First-principles data

ordered GaSb0.1P0.7As0.2 (Pm); PBEsol; mean electron mass: 0.10 m_e
ordered AlP0.5As0.5(11-20) surface (R3m), 7.9 Å thick film; r2SCAN+D4 (remark: doubtful: it includes the strain energy of another functional's geometry); surface energy: 1.0 J/m2
Al2SrS4 (Cccm); PET-OMat-S+D3(BJ) (machine-learned potential); energy of formation: -1.6 eV/atom
HfZrC2 (P4/mmm), (110) surface, 9.4 Å film; LDA; work function: 4.3 eV
NbTa2Si6 (C222); PBE (remark: without LO-TO splitting); top optical phonon: 397 cm-1
NbTi2ZrB8 (Cmmm); r²SCAN; mean distance from Ti to its 12 nearest neighbours: 2.427 Å
SrAl4 (I4/mmm), (100) surface, 4.5 Å film; RPBE (remark: doubtful: it includes the strain energy of another functional's geometry); surface energy: 0.8 J/m2
TaSbV2O10 (P4), neutral vacancy on the oxygen sublattice (site 3 of 4), cell size N_atoms = 28; PBEsol; calculated widest gap near the Fermi level: 1.017 eV; calculated gap between filled and empty levels: 0.569 eV
FeO (P42/mmc); PBEsol (remark: not the ground state); lattice constant a: 2.735 Å; lattice constant c: 5.198 Å; density: 6.137 g/cm³; mean distance to the nearest neighbour: 1.886 Å; shortest distance between two atoms: 1.886 Å; vs experiment: FeO (Fm-3m): density = 5.75 g/cm³
ordered Hg0.8Zn0.2S (R3m); PBE; lattice constant a: 4.151 Å; lattice constant c: 51.20 Å; density: 6.701 g/cm³; mean distance to the nearest neighbour: 2.515 Å; shortest distance between two atoms: 2.346 Å
ordered TiGe0.5Si1.5(100) surface (C2), 4.2 Å thick film; PBEsol; density of states within about 0.2 eV of the Fermi level: 0.649 states/eV per atom
ordered Hf0.5Ti0.5Ga2 (I-4m2), indium incorporated on the gallium sublattice (next to 6 Ga, 2 Hf and 4 Ti), 1 in every 16 substituted; r2SCAN+SOC; density of states within about 0.4 eV of the Fermi level: 0.336 states/eV per atom
AlIn2PSb2(11-20) surface (P3m1), 4.4 Å thick film; LDA; calculated band gap: 1.4 eV
FeCoNi (I4mm), (100) surface, 4.9 Å film; PET-OMat-S (machine-learned potential); surface energy: 2.4 J/m2
SnSb2Te4, nanosheet; PBE; electron affinity: 4.2 eV
Ba5Si3 (P4/ncc), strontium incorporated on the barium sublattice (13-fold site), 1 in every 20 substituted; PBE; lattice constant a: 8.476 Å; lattice constant c: 16.71 Å; mean distance from the doped site to its 13 nearest neighbours: 3.739 Å; change in volume per atom: -0.728 %
NbO2 (I41/a), Sb substituting for Nb, 1 in 8; SevenNet-l3i5 (machine-learned potential); substitution energy: 3.6 eV
HfTiO4 (Pmc21); PBEsol; lattice constant a: 3.850 Å; lattice constant b: 9.294 Å; lattice constant c: 6.133 Å
AuSb2 (Pa-3), (001) surface, 13.6 Å film; r2SCAN+D4; work function: 4.5 eV
NiPd3(001) surface (C2/c), 6.6 Å thick film; LDA; density of states within about 0.2 eV of the Fermi level: 1.914 states/eV per atom; spin polarisation near the Fermi level: -62.41 %; largest spin moment on one atom: 0.957 μB
CoCuBC (Amm2), Au substituting for Co, 1 in 8; PBEsol; substitution energy: 1.8 eV
Co3Ta3Ge2Si (P-62m); revPBE (remark: doubtful: it includes the strain energy of another functional's geometry); energy of formation: -0.4 eV/atom
ZrTi2CN2 (P3m1); PET-OMat-S (machine-learned potential); volume: 11 Å³/atom
K, (0001) film, about 8 Å thick, with Rb for the outermost K; r2SCAN+D3(BJ); density of states within about 0.2 eV of the Fermi level: 0.718 states/eV per atom
ordered In0.75Ga0.25N (Pm), magnesium incorporated on the gallium sublattice, 1 in every 4 substituted; LDA; lattice constant a: 5.562 Å; lattice constant b: 3.420 Å; lattice constant c: 5.945 Å; mean distance from the doped site to its 4 nearest neighbours: 2.093 Å; change in volume per atom: 0.776 %
ordered In0.5Ga0.5N (R3m), neutral vacancy on the gallium sublattice, cell size N_atoms = 28; PW91; net spin moment of the cell: 2.949 μB; largest spin moment on one atom: 0.218 μB
wurtzite BP(10-10) surface (P63mc), 13.8 Å thick film; SCAN (remark: doubtful: it includes the strain energy of another functional's geometry); surface energy: 1.6 J/m2
Hf2La2O7 pyrochlore, nitrogen incorporated on the oxygen sublattice (next to 4 La), 1 in every 28 substituted; MACE-MPA-0 (machine-learned potential); substitution energy: 4.7 eV
Zn5MgO6 (R3), neutral vacancy on the zinc sublattice (site 3 of 3), 24-site supercell, all Δμ = 0 relative to the elemental phases; PBE; defect formation energy: 5.5 eV
ε-FeSi(001) surface, 4.4 Å thick film; PBEsol (remark: doubtful); mean distance to the nearest neighbour: 2.297 Å; distance between the film's outermost nuclei: 2.922 Å; shortest distance between two atoms: 2.283 Å
As2Se3 (C2/m), neutral vacancy on the selenium sublattice (site 3 of 3), 30-site supercell, μ_As at the As-rich limit; LDA (remark: doubtful: it includes the strain energy of another functional's geometry); defect formation energy: 1.3 eV
FeNi(11-20) surface (P-6m2), 3.7 Å thick film; PBEsol; net moment: 1.8 μB/atom